Calculated properties

Compound & Space group & Case & Method & Remark & Result \\
\hline
amorphous In-Ga-Zn oxide (In:Ga:Zn = 3:1:1) & - & In atom (neighbours O at 2.11, 2.12, 2.15, 2.18 and 2.24 Å; nearest metal Ga at 3.00 Å; 2.11 Å from the defect) at an O vacancy (charge +1; the missing O was bonded to 3 In; nearest metals In at 2.0 Å, In at 2.1 Å, In at 2.3 Å, In at 3.3 Å and Ga at 3.6 Å) & LAK on r2SCAN geometries & a learned potential made the glass; it may ionize in a larger cell; this form is never the stable one in HSE06 & net s spin on the atom (in its PAW sphere) 0.038 electrons; net p spin on the atom (in its PAW sphere) 0.031 electrons; net d spin on the atom (in its PAW sphere) 0.009 electrons \\
perovskite-structured BaSnO3 & - & (111) film at 0% biaxial strain, space group R-3c, pseudocubic axes a ≤ b ≤ c & DFT-PBEsol & not checked against measurements; its symmetry isn't settled & lattice constant a 4.121 Å; lattice constant b 4.121 Å; lattice constant c 4.122 Å; volume per formula unit 70.01 Å³; mean bond angle at the anions that join octahedra 174.5 degrees \\
amorphous Ga-Zn oxide (Ga:Zn = 1:2) & - & O atom (neighbours Ga at 1.93 Å (which has 4 O), Ga at 1.97 Å (4 O), Zn at 2.05 Å (4 O), Ga at 2.08 Å (4 O); 2.69 Å from the defect) at an O vacancy (charge +2; the missing O was bonded to 2 Ga and 2 Zn; nearest metals Ga at 2.1 Å, Zn at 2.4 Å, Zn at 2.8 Å, Ga at 3.0 Å and Zn at 3.4 Å) & LAK on r2SCAN geometries & such values missed their lab check; a learned potential made the glass; includes a lasting rearrangement of the glass & quadrupole coupling C_Q of ¹⁷O -2.26 MHz; field-gradient asymmetry η 0.71 \\
a-SiO2 (4.1 OH/nm²) & - & reaction O-H* + HfCl4 → O-HfCl3* + HCl at a full inhibitor layer of acetic acid (bound by AcOH + OH* → C2H3O2* + H2O; 3.4 per nm²), 1.45 nm² cell, gas at 10 Pa & transition-state theory on HSE06-D3(BJ)//r2SCAN+rVV10 & not checked against measurements; one patch of a glass that a learned potential made; the slab has a lower form; with estimated vibrations & log10 of the net rate per site in s⁻¹, ignoring competing reactions (150 °C) -2.1; log10 of the net rate per site in s⁻¹, ignoring competing reactions (250 °C) 0.1; log10 of the net rate per site in s⁻¹, ignoring competing reactions (350 °C) 0.1 \\
reaction Cu(hfac)(vtms)* → Cu(vtms)* + hfac* on Cu(111) & - & hfac: hexafluoroacetylacetonate, vtms: vinyltrimethylsilane, SiC5H12 & RPBE//rev-vdW-DF2 & the reactant is unbound in this method, so this means little; the top lies below the separated reactants or products & activation barrier from the adsorbed reactant 0.02 eV \\
TiB2 & P6/mmm & Co migration by the vacancy mechanism, on Ti's site, paired with a vacancy of Ti & RPBE on r2SCAN geometries & not checked against measurements; activation energies built on it missed their lab check & migration barrier (within the (001) plane) 4.82 eV; upper bound on the migration barrier (in all three dimensions) 8.29 eV; top of the highest hop in which the guest moves (above the lowest guest-vacancy pair) 2.26 eV \\
gas-phase dissociative ionization e⁻ + NiH(acac) → Ni(acac) + H⁺ + 2 e⁻ & - & acac: acetylacetonato & PBE0-D3(BJ)//ωB97X-D3(BJ) & not checked against measurements & thermochemical threshold energy at 0 K 15.97 eV \\
a-HfO2 (6.7 OH/nm²) & - & reaction O-H* + Hf(MeCp)2Me2 → O-Hf(MeCp)2Me* + CH4 (Hf(MeCp)2Me2 = dimethylbis(methylcyclopentadienyl)hafnium), 1.19 nm² cell, gas at 10 Pa & transition-state theory on rev-vdW-DF2//r2SCAN+rVV10 & this method missed its lab check on sticking probabilities; a higher saddle may lie on the way; an approximate top, which may be no true saddle; one patch of a glass that a learned potential made & log10 of the reverse rate constant in s⁻¹ (250 °C) -11.2; log10 of the reaction probability per collision (250 °C) -4.8 \\
the gas-phase ion-pair formation e⁻ + Ga(EtCp)Me → Ga(EtCp)⁺ + CH3⁻ + e⁻ & - & - & B2GP-PLYP-D3(BJ)//ωB97X-D3(BJ) & not checked against measurements & thermochemical threshold energy at 0 K 8.14 eV \\
gas-phase ion-pair formation e⁻ + MoO2Cl2(SMe2) → MoOCl2(SMe2)⁺ + O⁻ + e⁻ & - & - & r2SCAN-D4//ωB97X-D3(BJ) & not checked against measurements & thermochemical threshold energy at 0 K 11.34 eV \\
bare (111)-oriented iridium surface & - & Si atom (bonded to H and 3 Cl, and to Ir of the surface) of intact adsorbed SiHCl3, coverage 0.98 per nm² & RPBE ΔSCF on r2SCAN+rVV10 geometries & its lab check passed, but had no case like this; partly dissociated, with a bond stretched by over 18%; at best metastable, as a reacted form is lower & core-level Si 2p3/2 binding energy (from the Fermi level, calibrated to one measured line) 100.92 eV \\
monoclinic IGZO & P2/m, monoclinic & N substituting for O (N_O), with its cations ordered, on the O site with 2 Ga + 2 Zn neighbours at a mean 1.99 Å, net spin 2 μB at charge +1 and 1 μB at charge 0, in a metastable form at charge 0 & HISS + one-dimensional multiphonon theory with HSE06 coupling & one charge is never the lowest (negative U); other routes probably dominate; depends on where the coupling is taken; such values missed their lab check badly, and real capture can be far faster & direct multiphonon capture cross-section at 300 K (electron capture at charge +1) 3.9e-23 cm² \\